Within r2SCAN, interstitial O₂ in a-InGaZnO₄ (cooling rate 270 K/ps) (net charge 0, triplet molecular O₂, not bound to a metal through either O) (remark: a learned potential made the glass) is found to have an internuclear separation of the bonded O–O pair of 1.208 Å, a highest harmonic vibrational frequency of the defect atoms (host fixed) of 1558 cm-1 and a mean QTAIM charge of those O atoms of -0.05 e.